Calculated properties

Al3As2Sb (I-4m2) by mTASK → theoretical minimum vertical band gap 2.566 eV